Relaxed structures from a DFT study of these cases:
- tetrakis(dimethylamido)hafnium adsorbed on a full inhibitor layer of (dimethylamino)trimethylsilane (bound by SiMe3(NMe2) + H* → SiC3H9* + C2H7N; 2.8 per nm²) on hydroxylated wurtzite ZnO(0001), with 5.6 bridging OH per nm²
- the reaction Hf(NMe2)4 → Hf(NMe2)3* + NMe2* (Hf(NMe2)4 = tetrakis(dimethylamido)hafnium) at a full inhibitor layer of (dimethylamino)trimethylsilane (bound by SiMe3(NMe2) + H* → SiC3H9* + C2H7N; 2.8 per nm²) on hydroxylated wurtzite ZnO(0001), with 5.6 bridging OH per nm²
- the reaction O-H* + Hf(NMe2)4 → O-Hf(NMe2)3* + HNMe2 (Hf(NMe2)4 = tetrakis(dimethylamido)hafnium) at a full inhibitor layer of (dimethylamino)trimethylsilane (bound by SiMe3(NMe2) + H* → SiC3H9* + C2H7N; 2.8 per nm²) on hydroxylated wurtzite ZnO(0001), with 5.6 bridging OH per nm²
- the reaction O-[C3H9Si]* + Hf(NMe2)4 → O-Hf(NMe2)3* + [C3H9Si]NMe2 (Hf(NMe2)4 = tetrakis(dimethylamido)hafnium) at a full inhibitor layer of (dimethylamino)trimethylsilane (bound by SiMe3(NMe2) + H* → SiC3H9* + C2H7N; 2.8 per nm²) on hydroxylated wurtzite ZnO(0001), with 5.6 bridging OH per nm²
- tetrakis(dimethylamido)hafnium adsorbed on a full inhibitor layer of (dimethylamino)trimethylsilane (bound by SiMe3(NMe2) + H* → SiC3H9* + C2H7N; 2.8 per nm²), less one molecule per cell, on hydroxylated wurtzite ZnO(0001), with 5.6 bridging OH per nm²
- the reaction O-H* + Hf(NMe2)4 → O-Hf(NMe2)3* + HNMe2 (Hf(NMe2)4 = tetrakis(dimethylamido)hafnium) at a full inhibitor layer of (dimethylamino)trimethylsilane (bound by SiMe3(NMe2) + H* → SiC3H9* + C2H7N; 2.8 per nm²), less one molecule per cell, on hydroxylated wurtzite ZnO(0001), with 5.6 bridging OH per nm²
- the reaction O-[C3H9Si]* + Hf(NMe2)4 → O-Hf(NMe2)3* + [C3H9Si]NMe2 (Hf(NMe2)4 = tetrakis(dimethylamido)hafnium) at a full inhibitor layer of (dimethylamino)trimethylsilane (bound by SiMe3(NMe2) + H* → SiC3H9* + C2H7N; 2.8 per nm²), less one molecule per cell, on hydroxylated wurtzite ZnO(0001), with 5.6 bridging OH per nm²
- the reaction Hf(NMe2)4 → Hf(NMe2)3* + NMe2* (Hf(NMe2)4 = tetrakis(dimethylamido)hafnium) at a full inhibitor layer of (dimethylamino)trimethylsilane (bound by SiMe3(NMe2) + H* → SiC3H9* + C2H7N; 2.8 per nm²), less one molecule per cell, on hydroxylated wurtzite ZnO(0001), with 5.6 bridging OH per nm²

They can include metastable forms and reference structures, such as a clean host or a free molecule. Learned potentials proposed many of the starting structures, and made any amorphous part.

A slab (C17H64HfN4O72Si3Zn64), relaxed in r2SCAN+rVV10 with the first 72 atoms held:
225
Lattice="12.9027 0 0 -6.4513 11.174 0 0 0 30" pbc="T T F"
H -0.041 1.796 6
H 6.411 1.796 6
H -1.653 4.59 6
H 4.798 4.59 6
H -3.266 7.383 6
H 3.185 7.383 6
H -4.879 10.177 6
H 1.572 10.177 6
O -0.044 1.796 6.964
O 3.194 1.811 6.997
O 6.407 1.796 6.964
O 9.645 1.811 6.997
O -1.657 4.589 6.964
O 1.581 4.605 6.997
O 4.794 4.589 6.964
O 8.033 4.605 6.997
O -3.27 7.383 6.964
O -0.032 7.398 6.997
O 3.182 7.383 6.964
O 6.42 7.398 6.997
O -4.883 10.176 6.964
O -1.644 10.192 6.997
O 1.569 10.176 6.964
O 4.807 10.192 6.997
Zn 4.696 0.817 7.592
Zn 11.148 0.817 7.592
Zn 1.662 0.919 7.625
Zn 8.113 0.919 7.625
Zn 3.084 3.61 7.592
Zn 9.535 3.61 7.592
Zn 0.049 3.712 7.625
Zn 6.5 3.712 7.625
Zn 1.471 6.404 7.592
Zn 7.922 6.404 7.592
Zn -1.564 6.506 7.625
Zn 4.887 6.506 7.625
Zn -0.142 9.197 7.592
Zn 6.309 9.197 7.592
Zn -3.177 9.299 7.625
Zn 3.275 9.299 7.625
O 1.54 0.836 9.559
O 7.991 0.836 9.559
O 4.808 0.884 9.586
O 11.26 0.884 9.586
O -0.073 3.629 9.559
O 6.379 3.629 9.559
O 3.196 3.677 9.586
O 9.647 3.677 9.586
O -1.686 6.423 9.559
O 4.766 6.423 9.559
O 1.583 6.471 9.586
O 8.034 6.471 9.586
O -3.298 9.216 9.559
O 3.153 9.216 9.559
O -0.03 9.264 9.586
O 6.421 9.264 9.586
Zn 3.163 1.796 10.166
Zn 9.615 1.796 10.166
Zn 1.551 4.59 10.166
Zn 8.002 4.59 10.166
Zn -0.062 7.383 10.166
Zn 6.389 7.383 10.166
Zn -1.675 10.177 10.166
Zn 4.776 10.177 10.166
Zn -0.034 1.787 10.272
Zn 6.417 1.787 10.272
Zn -1.647 4.58 10.272
Zn 4.804 4.58 10.272
Zn -3.26 7.374 10.272
Zn 3.191 7.374 10.272
Zn -4.873 10.168 10.272
Zn 1.578 10.168 10.272
O 3.162 1.75 12.103
O 9.595 1.838 12.116
O 1.545 4.532 12.146
O 7.969 4.562 12.145
O -0.088 7.355 12.142
O 6.394 7.36 12.148
O -1.656 10.144 12.11
O -0.08 1.804 12.219
O 6.441 1.819 12.207
O 4.786 4.615 12.247
O -3.262 7.362 12.241
O 3.19 7.42 12.231
O -4.865 10.136 12.179
O 1.586 10.157 12.232
O 4.723 10.188 12.162
O -1.647 4.595 12.264
Zn 4.802 0.837 12.681
Zn 3.17 3.594 12.746
Zn 1.55 6.428 12.699
Zn 6.371 9.253 12.722
Zn 1.552 0.83 12.753
Zn 8.06 0.864 12.838
Zn 11.16 0.888 12.789
Zn 9.583 3.664 12.839
Zn 8 6.407 12.793
Zn -0.066 9.222 12.799
Zn -0.041 3.647 12.915
Zn 6.4 3.661 12.913
Zn -1.648 6.459 12.943
Zn 4.795 6.496 12.897
Zn -3.241 9.26 12.857
Zn 3.177 9.255 12.991
O 4.845 0.865 14.601
O 1.539 6.335 14.627
O 6.358 9.299 14.643
O 1.524 0.813 14.666
O 11.062 0.991 14.745
O 3.197 3.432 14.704
O -0.084 9.188 14.74
O 8.103 0.863 14.778
O 9.545 3.717 14.787
O 8.006 6.337 14.77
O -3.175 9.303 14.788
O 6.303 3.616 14.906
O 4.816 6.561 14.89
O 0.004 3.599 14.954
O -1.663 6.491 14.976
O 3.176 9.278 15.028
Zn 3.185 1.561 15.28
Zn -0.089 1.654 15.328
Zn 6.432 1.665 15.325
Zn 1.699 4.527 15.333
Zn 4.654 4.624 15.334
Zn -3.394 7.471 15.331
Zn 6.514 7.501 15.317
Zn 4.861 10.302 15.341
Zn -1.704 4.547 15.424
Zn 0.063 7.378 15.42
Zn 1.444 10.179 15.492
Zn -1.625 10.281 15.518
Zn 7.959 4.527 15.617
Zn 3.017 7.303 15.564
Zn -4.885 10.195 15.622
Zn 9.552 1.897 15.667
O 12.782 0.032 16.603
O 3.161 5.266 16.618
O 7.952 8.376 16.602
O -0.046 11.087 16.651
O 3.235 0.116 16.787
O 1.422 7.797 16.912
H 6.085 6.05 17.156
H 5.548 3.632 17.314
O -1.914 4.294 17.346
H -2.997 6.605 17.364
H 12.627 0.13 17.544
O 9.227 2.298 17.492
H 10.362 0.032 17.573
H 6.893 2.477 17.59
N 7.482 4.506 17.624
H 3.167 5.111 17.566
H 7.972 8.404 17.561
H -0.123 11.098 17.609
H 1.48 2.402 17.761
H -1.401 4.965 17.808
C 6.487 3.454 17.867
H 0.794 4.969 17.891
C 6.821 5.772 17.936
H 11.68 1.878 17.997
H 3.145 2.944 17.985
H 7.55 6.571 18.02
H -1.543 7.168 18.195
H 4.071 7.548 18.186
Si 3.023 0.52 18.353
C 2.371 2.28 18.387
C -2.603 6.881 18.351
Si 1.567 7.308 18.466
H 3.198 9.865 18.463
C 3.945 10.661 18.518
H 4.916 10.181 18.649
Hf 9.368 3.823 18.723
H -3.114 7.808 18.662
H -5.485 10.264 18.734
H 7.765 0.295 18.778
C 0.807 5.608 18.779
H 6.223 3.419 18.934
H 6.249 5.717 18.866
H 5.332 1.238 18.967
C -0.929 2.07 19.025
H -0.362 3.001 19.045
C 3.391 7.244 18.987
H -0.218 5.69 19.156
C 4.607 0.515 19.344
N -2.818 5.81 19.288
H 3.698 6.242 19.302
C -4.571 10.517 19.275
H -0.274 1.271 19.403
H 2.122 2.634 19.39
H -0.347 8.61 19.388
H -1.373 10.703 19.358
H 1.373 5.069 19.545
H -4.044 9.582 19.49
C 0.705 8.47 19.646
C 8.011 0.747 19.738
H 7.627 1.762 19.722
H 1.178 9.45 19.663
H 3.58 7.907 19.836
Si 9.864 0.62 19.903
N 10.767 2.215 19.869
H 7.807 5.867 20.24
H -4.855 10.942 20.243
H 4.405 0.782 20.387
H 7.499 0.209 20.539
N 8.301 3.846 20.619
C -2.557 6.298 20.627
H 0.74 8.067 20.664
H -1.512 6.627 20.753
C 7.583 5.071 20.944
H -3.185 7.17 20.886
H -1.182 3.682 21.036
H 6.489 4.915 20.964
C 11.251 2.706 21.182
H -2.754 5.518 21.363
H 3.382 9.967 21.529
C 3.879 10.942 21.507
H -0.903 2.027 21.605
H 4.954 10.758 21.574
H 8.592 2.026 21.685
C 8.068 2.976 21.75
H 6.998 2.731 21.876
H 10.438 2.825 21.889
H 7.854 5.44 21.947
H 10.026 0.309 22.404
H 8.382 3.455 22.695
